Computed values

Task: estimate the r²SCAN ΔSCF on r²SCAN+rVV10 geometries result for an Al atom (bonded to C and 2 Cl, and to O of the surface) of intact adsorbed AlMeCl2 on a-SiO$_2$ with OH coverage of 4.1 nm⁻² (adsorbed at a surface density of 0.69 × 10¹⁴ per cm²) (remark: not checked against measurements; one small patch, and a learned potential made the glass; the surface is metastable, as it has a lower form).
Answer: core-level Al 2p3/2 binding-energy shift (relative to Al bonded to C and 2 Cl in gaseous AlMeCl2) -1.35 eV, initial-state part of the Al 2p3/2 shift (relative to Al bonded to C and 2 Cl in gaseous AlMeCl2) -0.64 eV and final-state (screening) part of the Al 2p3/2 shift (relative to Al bonded to C and 2 Cl in gaseous AlMeCl2) -0.71 eV